We ran r2SCAN+U on Sc₂Ni₂O₇ (Fd3̄m) and found that its shear modulus is 139 GPa, its Young's modulus (Y) is 347 GPa, its Poisson ratio is 0.25, its density is 5.02 g/cc, its bulk modulus is 232 GPa and its universal anisotropy factor AU is 0.00.
We ran r2SCAN+rVV10 on C₃H₁₀ClN₃S (P1̄) and found that its shear modulus is 8.2 GPa, its Young's modulus (Y) is 21.5 GPa, its Poisson ratio is 0.31, its density is 1.49 g/cc, its bulk modulus is 17.8 GPa and its universal anisotropy factor AU is 1.7.
When FeCO₅ (P1) is calculated with r2SCAN+U+rVV10, the shear modulus is 26.9 GPa, the Young's modulus (Y) is 70.6 GPa, the Poisson ratio is 0.31, the density is 3.29 g/cc, the bulk modulus is 58.1 GPa and the universal anisotropy factor AU is 5.1.
We ran r2SCAN on Ba7La (Fm-3m) and found that its shear modulus is 4.1 GPa, its Young's modulus (Y) is 10.8 GPa, its Poisson ratio is 0.31, its density is 3.71 g/cc, its bulk modulus is 9.4 GPa and its universal anisotropy factor AU is 13.